First-principles data

MnAuSn (311) surface (space group F-43m) by r2SCAN => surface energy 1.08 J/m²
Ca2CdSb2 (space group Cmc2_1) by HSE06 => theoretical band gap 0.75 eV
BeWN2 (space group P6_3mc), temperature: 300 by r2SCAN => lattice thermal conductivity in its best direction at 300 K by the Boltzmann equation in r2SCAN 46.36 W/(m K), mean lattice thermal conductivity with one isotope of each element at 300 K by the Boltzmann equation in r2SCAN 43.64 W/(m K), share of the heat-carrying phonons' scattering that is by four-phonon collisions at 300 K by the Boltzmann equation in r2SCAN 3.4 %, free path beyond which half of the heat is carried at 300 K by the Boltzmann equation in r2SCAN 76.1 nm, lattice thermal conductivity along a at 300 K by the Boltzmann equation in r2SCAN 46.36 W/(m K), lattice thermal conductivity along b at 300 K by the Boltzmann equation in r2SCAN 46.36 W/(m K)
Al8Hf3N12 (space group P31m) by HSE06 => theoretical band gap with spin-orbit coupling 2.72 eV